{"formula": "Pb2Sb2Te3", "sg": "R-3m", "case": "(01-18) face", "xc": "r²SCAN+rVV10", "surface energy per unit area [J/m2]": 0.32}
{"formula": "NaMnVO4", "sg": "Pnma", "case": "(001) surface", "xc": "r²SCAN+U+rVV10", "surface energy per unit area [J/m2]": 0.88}
{"formula": "ZrTi3Cr2Mn3Fe3", "sg": "P3m1", "case": "(20-21) surface", "xc": "r2SCAN meta-GGA", "surface energy per unit area [J/m2]": 2.27}
{"formula": "La5Ru2Bi", "sg": "I4/mcm", "case": "(001) face", "xc": "r2SCAN meta-GGA", "surface energy per unit area [J/m2]": 0.65}
{"formula": "SrRu2O6", "sg": "P-31m", "case": "(10-12) surface", "xc": "r2SCAN meta-GGA", "surface energy per unit area [J/m2]": 0.94}
{"formula": "copper(III) oxide", "sg": "Fdd2", "case": "(111) face", "xc": "r2SCAN meta-GGA", "remark": "may be polar", "surface energy per unit area [J/m2]": 0.84}
{"formula": "calcium metaborate", "sg": "P63", "case": "(10-11) face", "xc": "r2SCAN meta-GGA", "surface energy per unit area [J/m2]": 1.02}
{"formula": "Fe6ZnAlC2", "sg": "R-3m", "case": "(0001) face", "xc": "r2SCAN meta-GGA", "surface energy per unit area [J/m2]": 2.33}
{"formula": "Na2CuSb", "sg": "Cmcm", "case": "(110) surface", "xc": "r2SCAN meta-GGA", "surface energy per unit area [J/m2]": 0.39}
{"formula": "Be15Al4O21", "sg": "P31m", "case": "(2-1-11) surface", "xc": "r2SCAN meta-GGA", "remark": "may be polar", "surface energy per unit area [J/m2]": 1.91}
{"formula": "Mo3Mn", "sg": "P4/mmm", "case": "(214) face", "xc": "r2SCAN meta-GGA", "surface energy per unit area [J/m2]": 2.77}
{"formula": "KTlBiF6", "sg": "P3", "case": "(10-10) face", "xc": "r2SCAN meta-GGA", "surface energy per unit area [J/m2]": 0.33}
{"formula": "Fe6SiP2", "sg": "P-6", "case": "(10-11) face", "xc": "r2SCAN meta-GGA", "surface energy per unit area [J/m2]": 1.51}
{"formula": "CaSc3O5", "sg": "Cmcm", "case": "(130) surface", "xc": "r2SCAN meta-GGA", "surface energy per unit area [J/m2]": 1.07}
{"formula": "La2HfO5", "sg": "P21/c", "case": "(100) face", "xc": "r2SCAN meta-GGA", "surface energy per unit area [J/m2]": 1.18}
{"formula": "Mn4IrGa", "sg": "P21/m", "case": "(100) face", "xc": "r2SCAN meta-GGA", "surface energy per unit area [J/m2]": 1.67}
{"formula": "gallium trichloride", "sg": "R-3c", "case": "(11-20) face", "xc": "r2SCAN meta-GGA", "remark": "may be polar", "surface energy per unit area [J/m2]": 0.16}
{"formula": "MnIrSi", "sg": "Pnma", "case": "(111) face", "xc": "r2SCAN meta-GGA", "surface energy per unit area [J/m2]": 2.02}
{"formula": "MgVMo3N6", "sg": "P-31m", "case": "(11-23) surface", "xc": "r2SCAN meta-GGA", "surface energy per unit area [J/m2]": 2.22}
{"formula": "Y2Mn3Al", "sg": "R-3m", "case": "(10-17) surface", "xc": "r2SCAN meta-GGA", "surface energy per unit area [J/m2]": 1.42}
{"formula": "K4Pt5I6Cl12", "sg": "P-1", "case": "(100) surface", "xc": "r2SCAN meta-GGA", "remark": "perhaps lowered by a distortion", "surface energy per unit area [J/m2]": 0.11}
{"formula": "Na2Mg3Pb2", "sg": "P-42c", "case": "(001) surface", "xc": "r2SCAN meta-GGA", "surface energy per unit area [J/m2]": 0.41}
{"formula": "Nb6BiSb", "sg": "Fmmm", "case": "(100) face", "xc": "r2SCAN meta-GGA", "surface energy per unit area [J/m2]": 1.37}
{"formula": "PbHg2F6", "sg": "Immm", "case": "(110) face", "xc": "r2SCAN meta-GGA", "surface energy per unit area [J/m2]": 0.27}